Calculated properties

α-cristobalite SiO2(101) with 4.9 single silanols per nm², band of the bend of OH bonded to B (mixed with the B-O stretch of OH bonded to B; one mode per cell) at the reacting site after the step B-O-H* + Hf(NMe2)4 → B-O-Hf(NMe2)3* + HNMe2 (earlier: BCl3 binds at O-H and loses Cl as HCl, then H2O replaces the grafted group's Cl with OH, releasing HCl (twice)), 1.6 nm² cell; r2SCAN+rVV10 (remark: such values missed their lab check in r2SCAN+rVV10; the product may have lower forms); vibrational frequency in the harmonic approximation: 1057 cm^-1
zincblende Ge0.5Si0.5, iridium incorporated on the silicon sublattice (Ir_Si), ordered model, q = +1; r2SCAN + T-matrix (remark: not checked against measurements; the real, disordered material conducts heat much less well); frequency of the lowest phonon-scattering resonance, sharp or broad, determined from scattering phase shifts: 2.1 THz
beta-Si3N4 (P63/m), Os on Si's site, charge +1, spin 1/2, about Cs symmetry, nucleus: Si with 4 N at 1.73 Å, 5.36 Å from the atom with the most spin, mean of 2 alike; hybrid DFT (HSE06); Voronoi spin population of the atom: 0.001 electrons; p-orbital spin population in the atom's PAW sphere: 0.001 electrons
amorphous 3:2:1 indium-gallium-zinc oxide, In atom (bonded to 6 O; 3.60 Å from the defect) at an O vacancy holding one H (charge -1; as H on metal; the missing O was bonded to 2 In and 2 Ga; nearest metals Ga at 1.7 Å, Ga at 1.9 Å, In at 2.9 Å, In at 3.4 Å and In at 3.4 Å); LAK on r2SCAN geometries (remark: such values missed their lab check, which had only other elements; a learned potential made the glass; it may ionize in a larger cell; metals trap two of the electrons, and in HSE06 such forms are almost never as stable as charge +1; includes a lasting rearrangement of the glass); ¹¹⁵In nuclear quadrupole coupling constant (C_Q): -348 MHz
C-type (bixbyite) In2O3(111) without adsorbates, F atom (in F5W; bonded to W; F-W 1.88 Å) of reacted WF6 (split into F5W (on In and O) and F (on In)), adsorbed at a surface density of 0.56 × 10¹⁴ per cm²; r2SCAN ΔSCF on r2SCAN+rVV10 geometries (remark: its lab check passed, but had no case like this; other products may be lower; less sure, as electrons probably drifted into a level that the hole pulls down); binding energy Eb of the fluorine 1s level with respect to the vacuum level of the surface without adsorbates (calibrated to one measured line): 690.32 eV
amorphous In-Ga-Zn oxide (In:Ga:Zn = 2:1:1), Ga atom (bonded to 4 O; 3.75 Å from the defect) (the lower in coupling of 2 such) at an O vacancy holding one H (charge -1; as H on metal; the missing O was bonded to 2 In and 1 Ga; nearest metals In at 2.0 Å, In at 2.1 Å, Ga at 2.1 Å, Zn at 2.7 Å and Zn at 3.2 Å); HSE06 on r2SCAN geometries (remark: such values missed their lab check; a learned potential made the glass; it may ionize in a larger cell; metals trap two of the electrons, and in HSE06 such forms are almost never as stable as charge +1); C_Q(⁷¹Ga): -5.2 MHz
wurtzite GaN alloyed with Zn and Si at 8.33% and 8.33% of the cation sites, respectively, (0001)-oriented film at +2% epitaxial strain, biaxial, one Ga40Zn4Si4N48 special quasirandom structure, uniform switching through the hexagonal layered (h-BN-type) phase; DFT (LDA) (remark: not checked against measurements); ferroelectric switching energy barrier: 451.1 meV per formula unit; reaction energy of polarization switching, E_final − E_initial, without dopant rearrangement: 0.5 meV per formula unit; switched charge density along c divided by two (Ps): 130.3 μC cm⁻²
substitutional Se at the N dangling-bond site (two Si neighbours) close to the Si3N4/Al0.25Ga0.75N polar-face interfaces, a-Si3N4/Al0.25Ga0.75N(000-1) N-face, interface 2, 1.8 Å into the a-Si3N4; hybrid DFT (HSE06) (remark: one site in one model; this method missed its lab check); E(+1/0) − EV, with EV of Al0.25Ga0.75N: 1.31 eV
TS geometry for migration of atomic oxygen into the ZrSi2(021) surface terminated by Si, axes c < a < b, the most weakly bound atom of an adsorbed layer of 9.8 O atoms/nm² (6 per cell), with the others left on the surface, between its most stable site up to 2.58 Å deep and that 2.58 to 5.16 Å deep; rev-vdW-DF2; vibrational wavenumber of O in the frozen host (lower of two modes normal to the path): 362 cm^-1; larger of the two oxygen normal-mode frequencies transverse to the reaction path with the host immobilized: 533 cm^-1
one Ta adatom on freestanding perfect 1H-WSe2 monolayer with the in-plane lattice expanded by 2% biaxially, at the top of the penetration barrier; r2SCAN+rVV10 (remark: the top is a crossing of two electronic states); distance from the sheet's mid-plane: 2.92 Å; QTAIM charge of Ta: 0.89 e; minimum Ta–Se distance: 2.44 Å; minimum Ta–W distance: 2.93 Å; sheet distortion energy (E_dist): 0.90 eV
short-circuited RuAl(110)/Hf0.5Zr0.5O2(001)/RuAl(110) capacitor with a ferroelectric Pca2_1 film, 8 cation planes thick, ordered alloy, CsCl-type RuAl strained to fit the film, abrupt single-domain model, polarization counted from cubic fluorite, with 1/2 O removed and 1/2 F added for each outermost cation at its top interface, polarized toward the top interface, planes counted from the interface that the polarization points away from; r2SCAN+rVV10 (remark: not checked against measurements); cation–anion polar displacement along the film normal in cation plane 2: 0.30 Å; cation–anion polar displacement along the film normal in cation plane 3: 0.31 Å; cation–anion polar displacement along the film normal in cation plane 4: 0.31 Å; cation–anion polar displacement along the film normal in cation plane 5: 0.32 Å; cation–anion polar displacement along the film normal in cation plane 6: 0.33 Å; cation–anion polar displacement along the film normal in cation plane 7: 0.33 Å
HF-dosed fluorinated α-Al2O3(0001), 15.3 bridging F/nm² before dosing and 2.9 HF/nm² adsorbed, surface unit cell of 1.37 nm²; r2SCAN+rVV10 (remark: a rebuilt layer, which a real surface needn't reach; from a provisional projection); mean F-Al ICOHP for added F bonded to 2 Al: -4.95 eV; mean F-Al bond order (ICOBI) for added F bonded to 2 Al: 0.35
amorphous 3:1:2 indium-gallium-zinc oxide, O atom (bonded to 1 Ga and 2 Zn; 3.00 Å from the defect) at an O vacancy with one H 4.0 Å away (charge -1; as H on metal; the missing O was bonded to 2 In and 2 Zn; the metals nearest to the vacant site are In at 1.3 Å, In at 1.7 Å, In at 2.8 Å, Zn at 3.8 Å and Ga at 3.8 Å); HSE06 on r2SCAN geometries (remark: such values missed their lab check; a learned potential made the glass; metals trap two of the electrons, and in HSE06 such forms are almost never as stable as charge +1; the sign means little, as η is near 1); C_Q(¹⁷O): 4.82 MHz
second intermediate species formed as H3PO4 splits the silicon–oxygen bond of Si(OH)2F-OSi(OH)3 (a cluster mimicking SiO2) in aqueous solution, 4 further explicit waters, etchant at 1 mol/L, associative path; at this point: adduct; ωB97M-V/SMD//B3LYP-D4; WBI(Si–O_leaving): 0.29; net atomic charge of the silicon centre from intrinsic atomic orbitals: 1.95 e; partial charge on the leaving oxygen from intrinsic atomic orbital analysis: -0.87 e
the reaction HCOOH* → HCO* + OH* on Ru(0001) precovered with 1.3 cod per nm², 1.59 nm² cell, cod: 1,5-cyclooctadiene; rev-vdW-DF2 (remark: this method missed its lab check on clean surfaces' barriers; the clean surface's cell may differ in width); ETS(covered) − ETS(clean), both relative to the gas phase: 0.01 eV
alpha-germanium, carbon–bismuth complex (C_Ge–Bi_Ge), at the measured lattice, charge 0, spin 1/2, about C3v symmetry, nucleus: Ge with 3 Ge at 2.43 Å and 1 Bi at 2.72 Å, 4.47 Å from the atom with the most spin, mean of 3 alike; DD-PBE0 on HSE06 geometries; Voronoi spin population of the atom: 0.071 electrons
zincblende cadmium telluride, native tellurium interstitial (Te_i), total magnetization (μB): 0 for q = +2, 1 for q = +1; hybrid DFT (HSE06) (remark: the same atoms are lower as another defect; one vibration describes it poorly; such barriers missed their lab check, and real ones can be far lower); classical activation energy for hole capture at charge +1, from the CC diagram: 0.43 eV
zirconium dioxide (P4_2/nmc), tetragonal phase, tensile loading in the [110] direction, all other stress components relaxed; DFT (r2SCAN) (remark: past the first instability in r2SCAN); length of the most stretched Zr–O bond at 5% tensile strain: 2.440 Å; length of the most stretched Zr–O bond at 7.5% tensile strain: 2.471 Å; length of the most stretched Zr–O bond at 10% tensile strain: 2.507 Å; length of the most stretched Zr–O bond at 12.5% tensile strain: 2.542 Å; length of the most stretched Zr–O bond at 15% tensile strain: 2.582 Å; length of the most stretched Zr–O bond at 17.5% tensile strain: 2.625 Å
normal spinel magnesium aluminate, niobium incorporated on the magnesium sublattice (Nb_Mg); DD-RSH-CAM (remark: a charge may not be stable); q_min (lowest stable charge state): -3 e
a shorted capacitor of wurtzite AlN (0001) between Nb(111) electrodes, 8 cation planes thick, bcc Nb strained to fit the film, abrupt single-domain model; r2SCAN+rVV10 (remark: the same calculation in HSE06 missed its lab check; an electrode reconstructed); electron Schottky barrier height with polarization pointing away from the interface: 2.46 eV; n-type Schottky barrier with polarisation pointing towards the interface: 2.68 eV; p-type SBH (polarization away from the interface): 2.47 eV; hole Schottky barrier height with polarization pointing toward the interface: 2.26 eV
hydroxylated monoclinic HfO2(-111), with 2.3 terminal OH and 2.3 bridging OH per nm², ordered monolayer of the silanetriol C12H28O3Si (O-H* + R-Si(OH)3 → O-Si(OH)2R* + H2O, R = dodecyl), 4.58 molecules per nm², 2 per cell; rev-vdW-DF2 (remark: this kind of calculation missed its lab check; such changes were mostly too negative; the silanes aren't cross-linked); work function change upon coating (vacuum level shift, no band bending): -0.08 eV
amorphous In-Ga-Zn oxide (In:Ga:Zn = 4:1:1), O atom (bonded to 2 In and 1 Ga; 2.92 Å from the defect) at an O vacancy holding one H (charge +1; as H on metal; the missing O was bonded to 2 In, 1 Ga and 1 Zn; nearest metals Ga at 1.6 Å, Zn at 2.1 Å, In at 2.4 Å, In at 2.5 Å and Ga at 3.2 Å); DFT (r2SCAN) (remark: such values missed their lab check; a learned potential made the glass); C_Q(¹⁷O): 5.23 MHz; quadrupolar asymmetry parameter ηQ: 0.06
amorphous indium zinc oxide with an atomic In:Zn ratio of 2:1, In atom (bonded to 5 O and 1 H; to 6 O without the defect; 2.28 Å from the defect) at an O vacancy holding two H (charge 0; as two H on metals; the missing O was bonded to 4 In; nearest metals In at 1.7 Å, In at 2.4 Å, In at 2.4 Å, In at 2.8 Å and Zn at 3.7 Å); DFT (r2SCAN) (remark: not checked against measurements; a learned potential made the glass; includes a lasting rearrangement of the glass; with the core hole its sign may differ); initial-state contribution to the In 1s binding energy shift from the average over In atoms in the defect-free film: 0.29 eV; initial-state chemical shift of the In 1s XPS binding energy from the same atom's defect-free value: 0.49 eV
bare MgO(100), C atom (in a molecule with no bond to the surface; bonded to H, 2 C and Hf; one of 5 alike) of intact adsorbed HfCp(NMe2)3, coverage 0.71 per nm²; r2SCAN on r2SCAN+rVV10 geometries; ground-state QTAIM charge of C: -0.13 e; QTAIM charge of C in the presence of the core hole, including the hole's charge: -1.26 e; gain in QTAIM electron population of the adsorbate due to the core hole (exaggerates the charge transfer): 0.11; initial-state ΔBE(C 1s) range across like atoms (max − min): 0.10 eV